Simulation summary

DFT-PBEsol predicts that Mg2RhNiSb2 (Ibam, No. 72) (remark: without LO-TO splitting) has a highest optical phonon frequency at Γ of 272 1/cm. vdW-DF-C09 gives Mo4Pd7Pt (C2, No. 5) (remark: doubtful: it includes the strain energy of another functional's geometry) a MoPt2–MoPd2 mixing energy (Immm endmembers as reference) of -6.728 meV/atom. PET-MAD-S 1.6 (machine-learned potential) predicts that Fr4Mg2Se3S (Cm, No. 8) has an enthalpy of formation of -1.40 eV per atom. rVV10 gives a neutral Te vacancy in Hf3S5Te (P31m) (54-atom cell, from the pure elements) (remark: doubtful) an energy of formation of 2.43 eV. DFT-PBEsol gives a neutral Pt-on-Ti antisite in TiMo5PtAl (Pmm2) (32-atom cell, from the pure elements) an energy of formation of 0.26 eV. DFT (LDA) gives an YMnFeSi2(100) slab (I-4m2, No. 119) (3.8 Å slab) a total magnetic moment per atom of 0.82 Bohr magnetons per atom. PET-OMat-S (machine-learned potential) predicts that TmAl3 (Pm-3m) has an enthalpy of formation of -0.40 eV per atom. DFT-HSE06 predicts that an AuAgIn4(101) slab (P4/mmm, No. 123) (7.6 Å slab) (remark: doubtful: it includes the strain energy of another functional's geometry) has an E_surf of 0.59 J m⁻². DFT-r2SCAN predicts that a neutral aluminum-site vacancy in Zn3Al (I4/mmm, No. 139) (supercell of 32 atoms) has a N(E) within ~0.4 eV of E_F of 0.310 states/eV per atom. DFT-PBEsol gives a La2Rh2Au(110) slab (Cmmm, No. 65) (11.4 Å slab) a calculated electronic band gap of 0.00 eV. optB88-vdW gives a NaLiZnTe2(11-20) slab (P3m1, No. 156) (11.0 Å slab) a calculated electronic band gap of 1.56 eV. r2SCAN+rVV10 gives a neutral Ag vacancy (5-fold site) in Ca2Ag3AlSn4 (P-4m2) (30-atom cell) a N(E) within ~0.4 eV of E_F of 0.256 states/eV per atom.